{"compound": "TiH2(101) on a NiTe2(0001) substrate", "method": "r²SCAN+rVV10", "W_sep [J/m2]": 1.01, "minimum interfacial distance [Å]": 2.54, "contact potential difference Φ(TiH2) − Φ(NiTe2) [eV]": -0.49}
{"compound": "P41212 SiO2(101) on monolayer MoS2", "method": "r²SCAN+rVV10", "remark": "this method missed its lab check", "film material's bulk static relative permittivity normal to the interface": 4.01, "ion-clamped dielectric constant of the film's bulk crystal perpendicular to the film plane": 2.25}
{"compound": "Zr3Al on amorphous Al2O3", "method": "r2SCAN", "remark": "a learned potential made the glass", "electrode work function (WF) after interface cleavage [eV]": 3.392, "rigid work of separation [J/m2]": 2.849}
{"compound": "GaN/a-Al0.6Sm0.4O1.5 interface", "method": "dielectric-dependent PBE0", "remark": "a learned potential made the glass; 4f levels left out", "calculated insulator band gap [eV]": 6.193}
{"compound": "Bi2Te2S(0001) with a BaB2O4(11-20) overlayer", "method": "r²SCAN+rVV10 with HSE06 band edges", "valence band offset ΔE_v (positive if lower in Bi2Te2S) [eV]": -1.99}
{"compound": "C2/m CoGe(001) on P-3m1 SnSe2(0001)", "method": "r²SCAN+rVV10", "minimum interfacial distance [Å]": 2.15, "interface dipole barrier [eV]": -1.46}
{"compound": "Bi2In4S9(100) with a BiI3(01-12) overlayer", "method": "r²SCAN+rVV10 with HSE06 band edges", "valence band offset ΔE_v (positive if lower in Bi2In4S9) [eV]": 0.60}
{"compound": "Ta4N5(100) on a Ta3AlC2(0001) substrate", "method": "r²SCAN+rVV10", "W_sep [J/m2]": 3.96, "minimum interfacial distance [Å]": 2.17, "contact potential difference Φ(Ta4N5) − Φ(Ta3AlC2) [eV]": -1.58}
{"compound": "crystalline NbAlC2 on amorphous Al2O3 with 2 O/nm² between them", "method": "r2SCAN", "remark": "a learned potential made the glass; this method failed its lab check", "Φ_m,eff [eV]": 3.771}
{"compound": "Pd4S(100)/InGaP2(112) [zincblende (110)]", "method": "r²SCAN+rVV10 with HSE06 band edges", "remark": "this method failed a lab check: a barrier's change between two metals on one substrate", "n-type SBH [eV]": 0.77, "p-type SBH [eV]": 1.01}
{"compound": "crystalline Zr3Hf on amorphous ZrO2 with 7 O/nm² between them", "method": "r2SCAN", "remark": "a learned potential made the glass; this method failed its lab check", "Φ_m,eff [eV]": 3.487}
{"compound": "P-3m1 Ti2O(0001) on R-3m YOF(0001)", "method": "r²SCAN+rVV10 with HSE06 band edges", "remark": "this method failed a lab check: a barrier's change between two metals on one substrate", "n-type SBH [eV]": 1.61, "p-type SBH [eV]": 5.05}
{"compound": "δ-NbN(100) on a WSi2(001) substrate", "method": "r²SCAN+rVV10", "W_sep [J/m2]": 3.63, "minimum interfacial distance [Å]": 1.78, "contact potential difference Φ(NbN) − Φ(WSi2) [eV]": -1.38}
{"compound": "I-42d AgAlS2(101) on P-4m2 Ga2AsP(100) [zincblende (110)]", "method": "r²SCAN+rVV10 with HSE06 band edges", "valence band offset ΔE_v (positive if lower in Ga2AsP) [eV]": -1.17, "conduction band offset ΔE_c (positive if lower in Ga2AsP) [eV]": 0.26}
{"compound": "Cr3C2(001) on a ScAlO3(001) substrate", "method": "r²SCAN+rVV10", "minimum interfacial distance [Å]": 1.94, "interface dipole barrier [eV]": 1.20}
{"compound": "Fm-3m LaN(100) on I4/mmm Ba4Sb2O(001)", "method": "r²SCAN+rVV10 with HSE06 band edges", "valence band offset ΔE_v (positive if lower in Ba4Sb2O) [eV]": -0.58, "conduction band offset ΔE_c (positive if lower in Ba4Sb2O) [eV]": -0.90}
{"compound": "cubic ZnS(110) with a CuGaS2(110) overlayer", "method": "r²SCAN+rVV10 with HSE06 band edges", "valence band offset ΔE_v (positive if lower in ZnS) [eV]": 0.92}
{"compound": "Ga0.125Al0.875Sb/Ga0.8125In0.1875Sb heterojunction (substrate: InP0.5625Sb0.4375(001))", "method": "HSE06 + SOC", "conduction band offset ΔE_c (positive if lower in Ga0.125Al0.875Sb) [eV]": -0.639, "valence band offset ΔE_v (positive if lower in Ga0.8125In0.1875Sb) [eV]": -0.435, "calculated E_g(Ga0.125Al0.875Sb) [eV]": 1.463, "calculated E_g(Ga0.8125In0.1875Sb) [eV]": 0.389}
{"compound": "Mo5Si3(110) on a trigonal SiO2(01-11) substrate", "method": "r²SCAN+rVV10", "minimum interfacial distance [Å]": 1.67}
{"compound": "InP/a-Mg0.8Ti0.2O1.03N0.11 interface", "method": "dielectric-dependent PBE0", "remark": "a learned potential made the glass; this method failed its lab check", "calculated insulator band gap [eV]": 5.308}
{"compound": "LaRu2/InAlAs2(110) contact", "method": "r²SCAN with HSE06 band edges", "remark": "this method failed its lab check", "n-type SBH [eV]": 0.24, "p-type SBH [eV]": 1.12}
{"compound": "Ta5Si3/GaN(0001) contact", "method": "r²SCAN with HSE06 band edges", "remark": "this method failed its lab check", "n-type SBH [eV]": 1.07, "p-type SBH [eV]": 2.09}
{"compound": "vertical WS2/In2Se3-tet heterostructure of monolayers", "method": "r²SCAN+rVV10 with HSE06 band edges", "conduction band offset ΔE_c (positive if lower in In2Se3-tet) [eV]": 0.169}
{"compound": "Gd3Ga5O12(110) on an AgAlSe2(101) substrate", "method": "r²SCAN+rVV10", "W_sep [J/m2]": 1.56, "minimum interfacial distance [Å]": 1.75, "interface dipole barrier [eV]": -2.20}
{"compound": "Ag2SiS3(10-1) on a hexagonal BN(0001) substrate", "method": "r²SCAN+rVV10", "W_sep [J/m2]": 0.21, "minimum interfacial distance [Å]": 2.95, "interface dipole barrier [eV]": 0.41}
{"compound": "I41/amd YSi2(001) on F-43m NbRuSb(100)", "method": "r²SCAN+rVV10", "minimum interfacial distance [Å]": 2.35, "interface dipole barrier [eV]": 0.78}
{"compound": "Cu3Sn(100) on an YFeO3(110) substrate", "method": "r²SCAN+rVV10", "minimum interfacial distance [Å]": 1.95, "interface dipole barrier [eV]": 0.32}
{"compound": "WN/6H-SiC(000-1) contact", "method": "r²SCAN with HSE06 band edges", "remark": "this method failed its lab check", "n-type SBH [eV]": 0.28, "p-type SBH [eV]": 2.62, "experimental value": "WN on SiC (4H): Schottky barrier for electrons = 0.91 eV (n-type, before anneal)"}
{"compound": "P42/n Zr3Ge(110) on P31c Si3N4(10-10)", "method": "r²SCAN+rVV10", "minimum interfacial distance [Å]": 2.18, "interface dipole barrier [eV]": -1.61}
{"compound": "vertical PtSTe/TiNBr heterostructure of monolayers", "method": "r²SCAN+rVV10 with HSE06 band edges", "remark": "unreliable, as it has next to no gap; this method failed a lab check: barrier for holes", "valence band offset ΔE_v (positive if lower in PtSTe) [eV]": -1.227}
{"compound": "Ar(110) on a ZnSnF6(01-12) substrate", "method": "r²SCAN+rVV10", "W_sep [J/m2]": 0.08, "minimum interfacial distance [Å]": 3.17, "interface dipole barrier [eV]": -0.14}
{"compound": "Ru(10-10)/1L SnS contact", "method": "r²SCAN+rVV10 with HSE06 band edges", "remark": "this method failed a lab check: a barrier's change between two contacts, against spectra", "n-type SBH [eV]": 0.377, "p-type SBH [eV]": 1.761}